DFT-r2SCAN run on trititanium aluminide (Ti3Al) (P63/mmc) finished: root-mean-square Fermi speed ⟨v_F²⟩^(1/2) = 2.53 10⁵ m/s, plasma frequency along the a axis = 1.64 eV, Drude plasma frequency for E ∥ b = 1.64 eV, plasma frequency for light polarized along c = 3.15 eV
TASK run on Zn2OSe (I-42d) finished: calculated offset of the lowest direct gap above the band gap from the TASK meta-GGA = 0.00 eV
DFT-HSE06 run on Cu2SiO3 (Cmc21) finished: atomic volume = 13 A^3/atom
r2SCAN+rVV10 run on SrAg2SnSe4 (I222) finished: ρ = 5.79 g/cm³, E_compound − E_competing phases = 10 meV per atom, cohesive energy = 3.62 eV/atom